Computed values

Formula  Symmetry  experiment  Theory  E_form [eV/atom]
WReB (tungsten rhenium boride)  P4/mbm, tetragonal  -  DFT (r2SCAN)  -0.25
LaBi3Ge3Se9S3  R3c, rhombohedral  -  DFT (r2SCAN)  -0.62
cubic Ag2MoO4  -  formation enthalpy = -200.4 kcal/mol, or -1.241 eV/atom  r2SCAN+U  -1.23
PmPd7H2 (promethium palladium hydride)  Fm-3m, cubic  -  DFT (r2SCAN)  -0.39
HgP2 (mercury phosphide)  I4_122, tetragonal  -  r2SCAN+rVV10  0.02
Cu11CoIn4S16 (copper cobalt indium sulfide)  P-4, tetragonal  -  r2SCAN+rVV10  -0.48
GaAsHCl  P3m1, trigonal  -  r2SCAN+rVV10  -0.58
Hf2Ir5InB2 (hafnium iridium indium boride)  P4/mbm, tetragonal  -  DFT (r2SCAN)  -0.74
AgInS2  P41212  -  DFT (r2SCAN)  -0.53
GaSbS  Pbam  -  r2SCAN+rVV10  -0.48
BaPbV2O7 (barium lead vanadium oxide)  P2_1/c, monoclinic  -  r2SCAN+rVV10  -2.65
Mg2Zn3O8H8Br6  P-1, triclinic  -  r2SCAN+rVV10  -1.33
KTaN2 (potassium tantalum nitride)  I-42d, tetragonal  -  SCAN  -1.10
LiSr2ReO6 (lithium strontium rhenium oxide)  I4/m, tetragonal  -  DFT (r2SCAN)  -2.59
niningerite (MgS)  -  formation enthalpy = -334 kJ/mol (293 K)  DFT (r2SCAN)  -1.68
Sc3SiN2  P6_3/mmc, hexagonal  -  DFT (r2SCAN)  -1.65